Computed values

Q: What does HSE06 hybrid DFT give for K3Sr3P2Sb (P-62m)?
A: The calculated energy band gap is 0.91 eV.